Computed values

| compound | symmetry | case | method | remark | result |
|---|---|---|---|---|---|
| clean Si(001) 2×1 | - | reaction BH3(g) → BH2* + H* (dissociative adsorption) at the two atoms of one dimer (bare Si and bare Si), 2.36 nm² simulation cell | RPBE//r2SCAN+rVV10 | not checked against measurements | E_ads before reaction (negative = bound) -1.64 eV; reaction energy from separated reactants to product -1.61 eV |
| InGaZnO4 | P2/m, No. 10 | tin incorporated on the indium sublattice adjacent to antisite zinc on the gallium sublattice, Ga and Zn ordered in rows, charge +1, spin 1/2, on the In site with 6 O at a mean 2.19 Å, about Cs symmetry, nucleus: O with 3 Zn at 1.97 to 1.98 Å and 1 Ga at 2.00 Å, 2.61 Å from the atom with the most spin | DD-PBE0 on HSE06 geometries | - | ¹⁷O isotropic hyperfine coupling constant -11.2 MHz; anisotropic ¹⁷O hyperfine coupling constant b (A∥ = a + 2b) -14.3 MHz; ¹⁷O CQ -1.98 MHz; local spin population from Voronoi analysis 0.080 electrons |
| CH3O_ad → HCHO_ad + H_ad on the (010) facet of ScSi terminated by both Sc and Si (axis lengths c < a < b) | - | - | rev-vdW-DF2 | this method missed its lab check | activation barrier relative to the adsorbed reactant 1.22 eV |
| 4H-SiC | P6_3mc, No. 186 | cadmium incorporated on the carbon sublattice, 2b site, CN = 4 (Si), d_avg = 1.88 Å | HSE | - | minimum Cd–Si interatomic distance in charge state -2 2.23 Å; cadmium displacement from the lattice site in the -2 charge state 0.01 Å |
| gaseous ZrCp(OH) | - | name: (cyclopentadienyl)(hydroxo)zirconium | PBE0-D3(BJ)//ωB97X-D3(BJ) | not checked against measurements | ionisation energy (vertical) 5.82 eV; adiabatic IP 5.78 eV; vertical electron affinity (VEA) 0.30 eV |
| (101) face of alpha-cristobalite SiO2 carrying 4.9 hydroxyls per square nanometre as single silanols | - | Cl atom (bonded to Mo; one of 4 alike) of intact adsorbed MoOCl4, adsorbate coverage of 0.61 per nm² | r2SCAN on r2SCAN+rVV10 geometries | - | ground-state Bader charge of Cl -0.44 e; Bader charge of Cl with the core hole (hole charge included) 0.10 e; change in adsorbate Bader electron population from the ground state to the core-hole state (overestimates electron transfer) 0.08; range (max − min) of Cl 2p3/2 shifts over like atoms in the initial-state approximation 0.15 eV |
| Ni | Fm-3m, No. 225 | under [110] uniaxial tensile stress | GGA-PBEsol | - | transverse strain ε_[001] under an applied tensile strain of 10% -6.9 %; transverse strain ε_[001] under an applied tensile strain of 12.5% -9.3 % |
| AlN(0001) surface terminated by NH2 on three quarters of the top Al and by NH3 on the remaining quarter | - | reaction Mo(cht)(CO)3 → Mo(cht)(CO)2* + CO (Mo(cht)(CO)3 = tricarbonyl(cycloheptatriene)molybdenum), 1.00 nm² slab cell, gas phase at 10 Pa | transition-state theory on rev-vdW-DF2//r2SCAN+rVV10 | this method missed its lab check on sticking probabilities; the polar slab has an unscreened field | activation energy for reaction out of the adsorbed state from the Arrhenius equation at 250 °C 1.76 eV; log10 of the forward rate constant from the adsorbed state (s⁻¹) at 250 °C -4.2; log10 kr (reverse reaction, kr in s⁻¹) at 250 °C 7.4; log10 of the reactive uptake coefficient at 250 °C -17.2 |
| reaction MoCl4* + H* → MoCl3* + HCl* on Mo(110) precovered with 5.3 H per nm² | - | periodic surface cell of 1.12 square nanometres | RPBE//rev-vdW-DF2 | it may split as it lands; no saddle, and the path may rise further | Ea along the proposed path (from separately adsorbed reactants) 2.50 eV |
| splitting of W(CH3)Br* into co-products WBr* and CH3* on the (110) face of tungsten | - | - | rev-vdW-DF2 | this method puts whole depositions too far uphill | ΔE of reaction with adsorbates at infinite separation 0.17 eV |
| antipolar orthorhombic (Pbca) Hf0.5Zr0.5O2 with Y on 6.25% of the cation sites, Ti on 3.12% of the cation sites and compensating vacancies on 1.56% of the O sites | - | stress-free, one quasi-random Zr15Hf14Y2TiO63 cell | r2SCAN+rVV10 | not checked against measurements | energy relative to the polar orthorhombic Pca2_1 phase -12.0 meV per formula unit |
| gas-phase reaction TaCl5(thf) → TaCl5 + THF | - | thf: tetrahydrofuran | a collision-limit estimate on r2SCAN-D4//PBE0-D3(BJ) | not checked against measurements | maximum possible log10 k∞ at 200 °C, k∞ in s⁻¹ 8.2; maximum possible log10 k∞ at 300 °C, k∞ in s⁻¹ 10.0; maximum possible log10 k∞ at 400 °C, k∞ in s⁻¹ 11.3 |
| amorphous phase of In-Ga-Zn-O with 1:1:4 cation stoichiometry | - | O atom (of a hydroxyl; neighbours Ga at 1.88 Å (which has 4 O), Zn at 2.05 Å (5 O), Zn at 2.24 Å (5 O); H at 1.010 Å; 1.01 Å from the defect) at interstitial H (charge +1; as a hydroxyl; nearest metals Zn at 2.3 Å, Ga at 2.4 Å, Ga at 2.7 Å, Zn at 2.8 Å and Zn at 3.2 Å) | LAK with a full core hole on r2SCAN geometries | such values missed their lab check; a learned potential made the glass; includes a lasting rearrangement of the glass | O K-edge XANES onset shift (same atom, with defect minus without) 1.90 eV; O K-edge absorption centroid shift relative to the same atom without the defect 1.13 eV |
| isolated Mn⁰–Pt⁰ atom pair | - | lowest-energy state found, with respect to the isolated atoms | scalar-relativistic Hartree-Fock | not checked against measurements | E_int at R = 0.3 Å 10708.0 eV; E_int at R = 0.35 Å 7107.7 eV; E_int at R = 0.4 Å 4819.7 eV; E_int at R = 0.45 Å 3376.0 eV; E_int at R = 0.5 Å 2432.9 eV; E_int at R = 0.6 Å 1325.9 eV |
| freestanding (010)-oriented HfO2 thin film 6 cation layers thick, cut from the ferroelectric orthorhombic Pca2_1 phase | - | polar c axis, coverage of 2 HCl per 26 Å² on each face | one-shot HSE06 on r2SCAN+rVV10 orbitals and geometries | not checked against measurements; sensitive to the arrangement of H; the k-mesh can miss a band edge | mean IE of the two faces 8.66 eV; average electron affinity (EA) of the top and bottom surfaces 3.29 eV; computed E_gap (counting any surface states) 5.4 eV |
| adsorbate-free wurtzite ZnO(10-10) | - | reaction ZnCl2* + N2H4(g) → ZnCl2(N2H4)* at a top Zn atom (originally bonded to 3 O), in-plane supercell area: 1.34 nm2 | r2SCAN+rVV10 | not checked against measurements; a state may be metastable | reaction energy of ligand uptake -1.84 eV |
| atomic I adsorbed on Si-terminated MnP-type RhSi(011) (axes b < a < c) | - | - | detailed balance with unit sticking on r2SCAN+rVV10//rev-vdW-DF2 | the same calculation in rev-vdW-DF2 missed its lab check on binding energies | log₁₀ of the desorption rate coefficient in s⁻¹ at 200 °C -13.3; log₁₀ of the desorption rate coefficient in s⁻¹ at 300 °C -8.5; log₁₀ of the desorption rate coefficient in s⁻¹ at 400 °C -5.2 |
| gaseous Ir(acac)(CO)2 | - | 10 Pa in 100 Pa of N2, acac: acetylacetonate | unimolecular rate theory on PBE0-D3(BJ) | the same calculation in ωB97M-V missed its lab check on main-group rates | common logarithm of the upper bound to the total one-step unimolecular thermal decomposition rate in s⁻¹ at 100 °C -23.8; common logarithm of the upper bound to the total one-step unimolecular thermal decomposition rate in s⁻¹ at 200 °C -14.8; common logarithm of the upper bound to the total one-step unimolecular thermal decomposition rate in s⁻¹ at 300 °C -9.0; common logarithm of the upper bound to the total one-step unimolecular thermal decomposition rate in s⁻¹ at 400 °C -5.0; temperature where the upper bound to the summed rate of one-step unimolecular decomposition pathways equals 0.01 s⁻¹ 500 °C |
| ytterbium-doped Hf0.5Zr0.5O2 in the polar Pca2_1 phase, Yb on 12.5% of cation sites with compensating V_O on 3.12% of O sites | - | zero external stress, single Hf14Zr14Yb4O62 SQS cell, lowest-lying free (unconstrained) switching path found, 32-f.u. cell | GGA-PBEsol | not checked against measurements | polarization switching barrier 37.6 meV per formula unit |
| Si-terminated fluorite NiSi2(111) under a thin melt-quenched Ru layer | - | coverage 30 atoms/nm², average of 2 configurations, as-cut spacing of 0.78 Å between the top substrate layer and the next (Ni) layer, 151 Å² surface cell | LAK + Boltzmann transport | the same calculation in r2SCAN missed its lab check on pure metals; a learned potential made the layer; so thin a layer can crystallize, which makes the result depend on the cell | drift-momentum loss fraction 1 − p on electron scattering (specular = 0) 0.727; surface-scattering contribution to the resistivity–thickness product per surface, thick-film limit 22.79 μΩ cm nm |
| the gas-phase dissociative ionization e⁻ + SiMe(NEt2) → SiMe + NEt2⁺ (rearranged) + 2 e⁻ | - | - | CCSD(T)//ωB97X-D3(BJ) | not checked against measurements | thermodynamic threshold (T = 0 K) 9.16 eV |
| Sc2Os5B4 | Pbam, No. 55 | after r2SCAN structural relaxation, unit cell with c < a < b | HSE | its Fermi surface is small, so slight doping could change this greatly | Sharvin conductance per unit area through the (001) plane 0.0470 ×10¹⁵ S/m²; Sharvin conductance per unit area through the (100) plane 0.0296 ×10¹⁵ S/m²; Sharvin conductance per unit area through the (010) plane 0.0583 ×10¹⁵ S/m²; Sharvin conductance per unit area through the (110) plane 0.0444 ×10¹⁵ S/m²; Sharvin conductance per unit area through the (101) plane 0.0454 ×10¹⁵ S/m²; Sharvin conductance per unit area through the (011) plane 0.0490 ×10¹⁵ S/m² |
| Zr5Al4 | P6_3/mcm, No. 193 | r2SCAN-optimized geometry | r²SCAN | - | (ρ₀λ)_a, constant mean free path 29.4 ×10⁻¹⁶ Ω m²; ρλ along the c axis at constant λ 11.7 ×10⁻¹⁶ Ω m²; ρ·λ (constant-MFP model, with ρ taken as 3/Tr σ) 19.6 ×10⁻¹⁶ Ω m² |
| amorphous oxide of indium and tungsten, metal atomic ratio 14:1 | - | - | r²SCAN | a learned potential made the glass; not checked against measurements | proportion of W atoms with CN = 5 17 %; proportion of W atoms with CN = 6 79 %; proportion of W atoms with CN = 7 4 % |
| the gas-phase reaction WO2Br2 + NH3 → WO2Br(NH2) + HBr | - | - | r2SCAN-D4//PBE0-D3(BJ) | not checked against measurements | 298 K reaction enthalpy 36.7 kJ/mol |
| GaN | P6_3mc, No. 186 | wurtzite-type, stretched along [2-1-10] with transverse and shear stresses relaxed to zero | r²SCAN | - | transverse strain ε⊥ orthogonal to [0001] and the load under an applied tensile strain of 27.5% -12.0 % |
| H2* → 2 H* on Zn-precovered Ir(111) (15.5 Zn/nm²) | - | periodic surface cell of 1.03 square nanometres | RPBE//rev-vdW-DF2 | only an estimate, as no saddle converged; the clean surface's value is doubtful; it binds differently on the clean surface | difference in gas-referenced transition-state energy between the covered and clean surfaces (covered − clean) 1.55 eV |
| aluminum-doped Hf0.5Zr0.5O2 in the polar Pca2_1 phase, Al on 6.25% of cation sites with compensating V_O on 1.56% of O sites | - | film orientation (001), biaxial strain -1%, one Hf15Zr15Al2O63 SQS, switching path: uniform, via Pbcm, oxygen through the cation planes | GGA-PBEsol | the same calculation in r2SCAN+rVV10 missed its lab check; real films switch at far lower fields | intrinsic switching field from the maximum slope of the energy path, forward 17.4 MV/cm; intrinsic coercive field for backward switching, from the steepest slope of the energy path 14.1 MV/cm |
| HfZrO4 | Pc, No. 7 | aluminum incorporated on the hafnium sublattice adjacent to aluminum incorporated on the hafnium sublattice, polar orthorhombic phase, Hf and Zr in alternate (001) planes, charge -2, atom: Al with 6 O at 1.89 to 2.17 Å, part of the defect | r2SCAN ΔSCF | such values missed their lab check, which had only other elements | Al 2p core-level binding energy shift relative to substitutional Al on the Hf site in charge state -1 -0.29 eV; initial-state component of the Al 2p XPS chemical shift, referenced to aluminum substituting for hafnium in the -1 charge state -0.31 eV; core-hole screening contribution to the Al 2p binding-energy shift with respect to substitutional Al_Hf with charge -1 0.02 eV |
| amorphous In-Ga-Zn oxide (In:Ga:Zn = 2:1:2) | - | O atom (bonded to 2 Ga and 1 Zn; 2.85 Å from the defect) at an O vacancy holding one H (charge +1; as H on metal; the missing O was bonded to 2 Ga and 1 Zn; nearest metals Ga at 1.8 Å, Zn at 2.1 Å, Ga at 2.3 Å, Zn at 2.9 Å and In at 3.2 Å) | r²SCAN | not checked against measurements; a learned potential made the glass; without the cell's charged background, about 0.2 eV higher per unit of positive charge; with the core hole its sign may differ | initial-state contribution to the O 1s binding energy shift from the average over O atoms in the defect-free film 0.10 eV; defect-induced initial-state shift in the O 1s binding energy of the same atom -0.08 eV |
| zinc-blende AlAs | F-43m | C on As's site, in the growth that favours it most, with chemical potentials relative to the elements of 0 eV for C and -0.87 eV for As | r2SCAN with HSE06 band edges + a hydrogenic model with r2SCAN's band mass | not checked against measurements | formation energy E_f of the defect with charge 0 for a Fermi level at the top of the valence band 2.09 eV |
| short-circuited Rh/BaTiO3/Rh heterostructure (tetragonal P4mm film, all layers (001)-oriented) | - | 17 cation planes thick, ending in TiO2, fcc Rh strained to fit the film, abrupt single-domain model, planes counted from the interface that the polarization points away from | r2SCAN+rVV10 | not checked against measurements | out-of-plane polar shift between the cation and anion sublattices at cation layer 7 0.11 Å; out-of-plane polar shift between the cation and anion sublattices at cation layer 8 0.09 Å; out-of-plane polar shift between the cation and anion sublattices at cation layer 9 0.11 Å; out-of-plane polar shift between the cation and anion sublattices at cation layer 10 0.09 Å; out-of-plane polar shift between the cation and anion sublattices at cation layer 11 0.10 Å; out-of-plane polar shift between the cation and anion sublattices at cation layer 12 0.08 Å |